First-principles data

1. MgSc2O4 (space group Cmce), on the lattice of MgLu2O4: hybrid DFT (HSE06) (remark: doubtful) hole effective mass (harmonic mean over directions) 1.164 m₀
2. K2CeAg2S4 (space group C2/m, monoclinic): DFT (PBEsol) (remark: doubtful) hole effective mass (harmonic mean over directions) 1.073 m₀
3. In<sub>3</sub>Ga<sub>4</sub>P<sub>6</sub>As (space group Cm), -0.75% (100) biaxial strain: DFT (PBEsol) hole effective mass (harmonic mean over directions) 0.159 m₀, strain energy E<sub>s</sub> 1.257 meV per atom, average in-plane normal stress (+ tensile, − compressive) -1.118 GPa
4. sulphur (S) (space group Cmcm), at 4.5 GPa: r2SCAN+D3(BJ) hole effective mass (harmonic mean over directions) 0.401 m₀
5. Cd<sub>2</sub>B<sub>2</sub>SiO<sub>7</sub> (space group P-42<sub>1</sub>m): SCAN hole effective mass (harmonic mean over directions) 3.934 m₀
6. C<sub>5</sub>H<sub>7</sub>Br<sub>2</sub>N<sub>5</sub> (space group Pnma): r2SCAN+D3(BJ) (remark: doubtful) hole effective mass (harmonic mean over directions) 2.184 m₀
7. germyl chloride (GeH<sub>3</sub>Cl) (space group Cmc2<sub>1</sub>), at 4 GPa: r2SCAN+D3(BJ) (remark: doubtful) hole effective mass (harmonic mean over directions) 0.961 m₀
8. Sc<sub>3</sub>Ga<sub>2</sub>Al<sub>3</sub>N<sub>8</sub> (space group Cmm2): DFT (r2SCAN) (remark: doubtful) hole effective mass (harmonic mean over directions) 2.156 m₀
9. Cd<sub>2</sub>Zn<sub>3</sub>Se<sub>3</sub>Te<sub>2</sub> (space group Cm): DFT (r2SCAN) hole effective mass (harmonic mean over directions) 0.261 m₀
10. CaAsS3 (space group R-3): rev-vdW-DF2 hole effective mass (harmonic mean over directions) 1.628 m₀
11. Cs<sub>4</sub>Au<sub>2</sub>AsP (space group Amm2), [100] axis strained uniaxially by -2.4%: TASK hole effective mass (harmonic mean over directions) 1.206 m₀
12. SiBr<sub>3</sub>At (space group Pmn2<sub>1</sub>): r2SCAN+D3(BJ) hole effective mass (harmonic mean over directions) 1.428 m₀
13. cinnabar (mercuric sulfide) (space group P3<sub>2</sub>21), at 0.5 GPa: optPBE-vdW hole effective mass (harmonic mean over directions) 1.342 m₀
14. Sr<sub>2</sub>CuGaO<sub>3</sub>S (space group P4/nmm): DFT (PBEsol) hole effective mass (harmonic mean over directions) 0.848 m₀
15. CO2 (space group P42/mnm), at 1 GPa: PBEsol+D3 (remark: doubtful) hole effective mass (harmonic mean over directions) 2.610 m₀
16. B-vanadia (space group C2/c): GLLB-SC hole effective mass (harmonic mean over directions) 2.071 m₀
17. In<sub>3</sub>AlP<sub>3</sub>As (space group P3m1), -0.75% (0001) biaxial strain: DFT (r2SCAN) hole effective mass (harmonic mean over directions) 0.223 m₀, strain energy E<sub>s</sub> 1.374 meV per atom, average in-plane normal stress (+ tensile, − compressive) -1.158 GPa
18. MgZnO<sub>2</sub> (space group C2/m), (001) in-plane biaxial strain of +3%, no out-of-plane cell relaxation: DFT (PBEsol) hole effective mass (harmonic mean over directions) 1.032 m₀, strain energy E<sub>s</sub> 20.03 meV per atom, average in-plane normal stress (+ tensile, − compressive) 10.86 GPa
19. B6As5Sb (space group Cm), +2% biaxial strain in the (001) plane, other dimensions held: DFT (r2SCAN) hole effective mass (harmonic mean over directions) 0.233 m₀, strain energy E<sub>s</sub> 11.55 meV per atom, average in-plane normal stress (+ tensile, − compressive) 6.211 GPa
20. C<sub>4</sub>H<sub>3</sub>N<sub>3</sub> (space group Pc): HSE06+D3 (remark: doubtful) hole effective mass (harmonic mean over directions) 6.672 m₀
21. In<sub>2</sub>Al<sub>4</sub>As<sub>3</sub>P<sub>3</sub> (space group P3m1), (0001) in-plane biaxial strain of +1.5%, no out-of-plane cell relaxation: DFT (PBEsol) hole effective mass (harmonic mean over directions) 0.230 m₀, strain energy E<sub>s</sub> 5.494 meV per atom, average in-plane normal stress (+ tensile, − compressive) 2.471 GPa
22. GaY<sub>3</sub>N<sub>4</sub> (space group C2/m): TASK hole effective mass (harmonic mean over directions) 0.556 m₀
23. Be<sub>2</sub>CuAlTe<sub>4</sub> (space group I-42m): DFT (PBEsol) hole effective mass (harmonic mean over directions) 0.286 m₀, polycrystalline shear modulus in the Voigt-Reuss-Hill approximation 31.73 GPa, Young's modulus (Voigt–Reuss–Hill average) 80.69 GPa, elastic constant C<sub>11</sub> 86.82 GPa, elastic constant C<sub>12</sub> 43.26 GPa
24. C4H12F4O2Te2Pb2 (space group P-1), at 4.5 GPa: rVV10 hole effective mass (harmonic mean over directions) 1.692 m₀